Sr2B2S5 (P1) by SevenNet-0 (machine-learned potential) -> bulk modulus K 24 GPa
Pt2Ir (No. 164) by PET-OMAD-S (machine-learned potential) -> bulk modulus K 292 GPa
ZnBa3O4 (No. 167) by rigid-ion Morse (force field) -> bulk modulus K 60 GPa
LiCd2GaS4 (I-42m) by PBEsol -> bulk modulus K 52 GPa
Ni3CoFe6 (No. 38) by EAM (force field) -> bulk modulus K 135 GPa
Pb2Mg4BaSi (No. 123) by PET-MAD-S 1.6 (machine-learned potential) -> bulk modulus K 40 GPa
GaSr2BaO (No. 123) by PBEsol -> bulk modulus K 41 GPa
InMnVCl6 (P312) by PBEsol -> bulk modulus K 19 GPa
CaSr5O6 (No. 12) by rigid-ion Morse (force field) -> bulk modulus K 81 GPa
TlV2 (No. 139) by HISS -> bulk modulus K 157 GPa
Al5Ir4W (No. 123) by PBEsol -> bulk modulus K 235 GPa
Al4AsSb3 (Pmm2) by PBEsol -> bulk modulus K 57 GPa
InGa3Sb4 (Pm) by MACE-MPA-0+D3(BJ) (machine-learned potential) -> bulk modulus K 52 GPa
BiCu3Se4 (No. 121) by PBEsol -> bulk modulus K 68 GPa
Ag2SiSe3 (P21/c) by PBEsol -> bulk modulus K 38 GPa
Ba4Se3SI4 (No. 5) by PBEsol -> bulk modulus K 22 GPa